First-principles data

- AlAs₂B₂P (Imm2, #44): DFT (LDA) calculated lowest direct band-gap energy E_dir 1.181 eV
- rock-salt PbSe (Fm-3m), at 6 GPa: r2SCANh+SOC (remark: doubtful: the gap is so narrow that the bands may be crossed or inverted) calculated lowest direct band-gap energy E_dir 0.144 eV [observed: PbSe (rocksalt, Fm-3m) at ambient pressure: smallest direct gap = 0.29 eV (300 K, direct)]
- Ba₂GeO₄ (I4/mmm, #139), +2% axial strain along [001] at fixed cross-section: HISS calculated lowest direct band-gap energy E_dir 5.528 eV, strain energy per atom 2.747 meV/atom, uniaxial stress σ (positive in tension) 2.827 GPa
- anatase O₂Ti (I4₁/amd, #141): r2SCAN+D3(BJ) calculated lowest direct band-gap energy E_dir 2.886 eV [observed: smallest direct gap = 3.5 eV (anatase)]